Within DFT-r2SCAN, a free-standing 0.43 nm diameter [110] nanowire of NbAs [I41md] (4 atoms per repeat, as Nb2As2) (remark: magnetic here, unlike the bulk, perhaps spuriously) is found to have a mean change in bond length on relaxing from the ideal cut of -3.6 % and a largest distance between nuclei across the wire of 3.2 Å.

A suspended 0.46 nm diameter [010]-oriented nanowire of orthorhombic PtSi [Pnma] (4 atoms per unit cell, composition Pt₂Si₂) was studied in DFT-r2SCAN (remark: the relaxation wasn't fully converged; magnetic here, unlike the bulk, perhaps spuriously), where its mean change in bond length on relaxing from the ideal cut equals -4.1 % and its largest distance between nuclei across the wire equals 3.1 Å.

A suspended 0.62 nm diameter [111]-oriented nanowire of cubic NZr [Fm3̄m] (20 atoms per unit cell, composition Zr₁₀N₁₀) was studied in DFT-r2SCAN (remark: magnetic here, unlike the bulk, perhaps spuriously), where its mean change in bond length on relaxing from the ideal cut equals -5.7 % and its largest distance between nuclei across the wire equals 5.3 Å.

A free-standing 0.49 nm diameter [110] nanowire of RhAl [Pm-3m] (6 atoms per repeat, as Al3Rh3) was studied in DFT-r2SCAN, where its mean change in bond length on relaxing from the ideal cut equals -4.7 % and its largest distance between nuclei across the wire equals 4.0 Å.

Within DFT-r2SCAN, a suspended 1.3 nm diameter [100]-oriented nanowire of cubic Al₃Sc [Pm3̄m] (32 atoms per unit cell, composition Al₂₄Sc₈) is found to have a mean change in bond length on relaxing from the ideal cut of -0.6 % and a largest distance between nuclei across the wire of 11.8 Å.

Within DFT-r2SCAN, a suspended 0.86 nm diameter [110]-oriented nanowire of cubic AlNi [Pm3̄m] (20 atoms per unit cell, composition Al₁₀Ni₁₀) is found to have a mean change in bond length on relaxing from the ideal cut of -1.8 % and a largest distance between nuclei across the wire of 7.1 Å.

A suspended 1.52 nm diameter [110]-oriented nanowire of cubic AlRu [Pm3̄m] (58 atoms per unit cell, composition Al₂₉Ru₂₉) was studied in DFT-r2SCAN (remark: magnetic here, unlike the bulk, perhaps spuriously), where its mean change in bond length on relaxing from the ideal cut equals -1.0 % and its largest distance between nuclei across the wire equals 14.2 Å.

Within DFT-r2SCAN, a free-standing 1.32 nm diameter [110] nanowire of Ag [Fm-3m] (23 atoms per repeat) is found to have a mean change in bond length on relaxing from the ideal cut of -0.8 % and a largest distance between nuclei across the wire of 12.4 Å.